Calculated properties

compound, space group, functional, result
tetragonal TiRhPtZn, #119, r²SCAN, wavelength of the dip in reflectivity 450 nm; R at the reflectance dip 50 %
tetragonal ZnRuTeO6, #102, r²SCAN, electron effective mass in the ab plane 2.7 m_0; me*[001] 23 m_0
TlPb2YCl8, P2/m, r2SCAN with spin–orbit coupling, valence-band spin-splitting energy 0.00 meV; coefficient α of the SOC-induced valence-band spin splitting 0.00 eV Å; conduction-band spin splitting 0.00 meV; SOC-induced spin-splitting parameter α (conduction band) 0.00 eV Å
tetragonal Y5Rh4Ga, #123, r²SCAN, nearest-neighbour Y–Rh distance 2.95 Å; nearest-neighbour Y–Ga distance 3.08 Å
monoclinic Ra2LaTaO6, #12, r²SCAN, DOS effective mass md* of the conduction band 1.4 m_0; 300 K effective density of conduction-band states NC 4e+19 per cm³; energy distance from the lowest conduction band to the next 0.52 eV; hole effective mass mh* 3.3 m_0; hole DOS effective mass 10 m_0; Nv at 300 K 8e+20 per cm³
tetragonal TaNb2B2, #127, r²SCAN, per-atom electron population of the occupied Ta(5d) states 3.9; occupied Ta 5d band center relative to the Fermi level -2.28 eV; per-atom electron population of the occupied Nb(4d) states 4.1; occupied Nb 4d band center relative to the Fermi level -2.63 eV; per-atom electron population of the occupied B(2p) states 2.5; occupied B 2p band center relative to the Fermi level -3.39 eV
hexagonal Zr4InAlN2, #187, r²SCAN, E_form -1.2 eV/atom
CaNi4Ga2, P42/mnm, r²SCAN, Drude plasma energy ħΩ_p 4.19 eV; r.m.s. Fermi speed 4.10 ×10⁵ m/s; bulk resistivity × electron mean free path 12.0 ×10⁻¹⁶ Ω m²; minimum unscreened plasma frequency 3.19 eV; largest intraband plasma frequency 5.69 eV; electrical resistivity times electron mean free path (ρ·λ) for transport along the best axis 6.64 ×10⁻¹⁶ Ω m²